Computed values

r²SCAN on r²SCAN+rVV10 geometries predicts that the reaction Ge-Se + HF → Ge-F + H-Se of one molecule with one Ge-Se bond in amorphous GeSe (at one 2.37 Å bond picked for a low transition state, with the attacked Ge bonded to 2 Se and 2 Ge, and the leaving Se to 2 Ge at an angle of 113° to the bond) (remark: barely checked against measurements; a learned potential made the glass; other bonds change too; probably about 0.2 eV too low, to judge by coupled cluster on molecules; the highest of 2 saddles; the attacked bond doesn't fully break) has a transition-state energy (relative to the free gas and the empty glass) of 0.35 eV and an activation barrier (from the molecule's lowest state beside the bond) of 0.57 eV.